DD-PBE0 on HSE06 geometries predicts that Al on Zr's site next to Sc on Hf's site in HfZrO4 [Pc] (polar orthorhombic phase, Hf and Zr in alternate (001) planes, charge -1, spin 1/2, about C1 symmetry, nucleus: Hf with 7 O at 2.02 to 2.28 Å, 3.22 Å from the atom with the most spin) (remark: this charge is never the stable one; the isotropic part lacks core polarization) has an isotropic hyperfine coupling constant of ¹⁷⁷Hf of -2.23 MHz and a ¹⁷⁷Hf anisotropic hyperfine parameter b (A∥ = a + 2b) of 0.06 MHz.